First-principles data

r2SCAN meta-GGA run on Ta2Al (I4/mmm) finished: atomic volume = 17.3 Å³ per atom
r2SCAN meta-GGA run on HfTa3Zr4 (Cmmm) finished: DOS within ~0.2 eV of E_F = 1.416 states/eV per atom
DFT (PBEsol) run on Pb4Sn4Se2Te3S3 (Pm) finished: ΔE_f = -0.39 eV/atom
DFT (PBEsol) run on Co4AgTi5 (P4/mmm) (remark: doubtful) finished: DOS within ~0.2 eV of E_F = 1.129 states/eV per atom, spin polarization near E_F = 16.60 %
r2SCAN meta-GGA run on CrNbCN (P4/mmm) finished: net magnetic moment μ = 0.00 Bohr magnetons per atom
r2SCAN meta-GGA run on CsSbF4 (C2) (remark: doubtful) finished: reciprocal of the direction-averaged inverse hole effective mass = 4.809 m0
rev-vdW-DF2 run on TlGaSTe (P3m1) finished: DOS within ~0.2 eV of E_F = 0.138 states/eV per atom
r²SCAN+D3(BJ) run on C18H14O2S2 (P-1), at 4 GPa finished: lattice parameter a = 3.504 angstrom, cell length b = 9.472 angstrom, c = 9.947 angstrom, volumetric mass density = 1.757 g cm⁻³, average nearest-neighbor distance = 1.162 angstrom, minimum first-shell distance around S = 1.715 angstrom
r2SCAN meta-GGA run on BaSrAu3 (Amm2), at 2 GPa finished: atomic volume = 27.9 Å³ per atom
SevenNet-l3i5 (machine-learned potential) run on Bi5As4Te (Immm) finished: atomic volume = 28.8 Å³ per atom
DFT (PBEsol) run on CsCuSe (P63/mmc), on the lattice of TlCuSe finished: bulk elastic modulus = 84 GPa
DFT (PBEsol) run on Be2HgSSe2 (Cmc21) finished: bulk elastic modulus = 73 GPa
r2SCAN meta-GGA run on RbTe (Pbam), +1.6% uniaxial strain along [100] finished: computed bandgap energy = 1.13 eV
vdW-DF2 run on KRhAu3C6N6 (P312) finished: ΔE_f = -0.02 eV/atom
PBEsol+DMFT run on FeIr2Co (Pmmn), +1% biaxial strain in the (001) plane finished: computed bandgap energy = 0.00 eV
PET-MAD-S 1.6 (machine-learned potential) run on CdZnO2 (I41/amd) finished: atomic volume = 11.5 Å³ per atom
r2SCAN meta-GGA run on Cs2BaCd2Se4 (C2/m) finished: electron band mass = 0.26 m0
r2SCAN meta-GGA run on RhCo3Ag3Cu (P-4m2), -2.25% biaxial strain in the (110) plane finished: computed bandgap energy = 0.00 eV
HSE06 hybrid DFT run on Y4FeRuCo2 (Pm), +1.5% biaxial strain in the (010) plane (remark: doubtful: the cell isn't fully relaxed) finished: net magnetic moment μ = 0.60 Bohr magnetons per atom
r2SCAN meta-GGA run on UPtP2 (P4/nmm) (remark: doubtful) finished: atomic volume = 17.4 Å³ per atom
PET-OMat-S (machine-learned potential) run on NbCo3Si4 (R3) finished: second-order elastic constant C44 = 57.55 GPa, polycrystalline Poisson's ratio ν (Hill average) = 0.339, longitudinal wave velocity of the polycrystalline aggregate = 6.221 km s⁻¹, transverse wave speed c_T in a polycrystalline solid = 3.074 km s⁻¹, Θ_D (elastic) = 441.5 K
DFT-LDA run on Cu2InGaO4 (P-6m2) finished: ΔE_f = -1.47 eV/atom
r²SCAN+SOC run on ScTiPbN (P-6m2) finished: ΔE_f = -1.18 eV/atom
DFT (PBEsol) run on ScSb2O4Cl (P4/mmm) finished: total (electronic + ionic) dielectric constant = 31.7